At the DFT (PBEsol) level, CHf4Mg2N (P-3m1) (remark: without LO-TO splitting) shows an ω_max(Γ) of 612 cm⁻¹.

According to MACE-MPA-0 (machine-learned potential), C4TaTi2W (R3m) (remark: without LO-TO splitting) has an ω_max(Γ) of 686 cm⁻¹.